DFT results

At the optB88-vdW//r2SCAN+rVV10 level, the reaction O-H* + Hf(OiPr)4 → O-Hf(OiPr)3* + iPrOH (Hf(OiPr)4 = tetraisopropoxohafnium) at a full inhibitor layer of aniline (bound by aniline + OH* → C6H6N* + H2O; 4.2 per nm²), less one molecule per cell, on amorphous HfO₂ surface with an OH density of 6.7 nm⁻² (1.19 nm² cell) (remark: not checked against measurements; a surface atom is drawn up, over an unknown barrier; one patch of a glass that a learned potential made) shows a final-state energy with products adsorbed, relative to reactants at infinite separation of -0.99 eV and a reaction energy to the fully separated products, referenced to the separated reactants of -0.11 eV.
According to transition-state theory on HSE06-D3(BJ)//r2SCAN+rVV10, tetrakis(dimethylamido)hafnium adsorbed on a full inhibitor layer of 3-hexyne (bound by hexyne + H* → C6H11*; 2.8 per nm²), less one molecule per cell, on wz-CoO(0001) with 5.7 bridging OH nm⁻², as a model of the native oxide on cobalt (1.40 nm² cell) (remark: not checked against measurements; it binds more strongly between the inhibitors; rates may be too high at low temperature; with estimated vibrations) has a molecular desorption activation energy from the local Arrhenius slope at 250 °C of 0.83 eV, a decadic logarithm of the molecular desorption rate constant in s⁻¹ at 150 °C of 9.1, a decadic logarithm of the molecular desorption rate constant in s⁻¹ at 250 °C of 11.1 and a decadic logarithm of the molecular desorption rate constant in s⁻¹ at 350 °C of 12.3.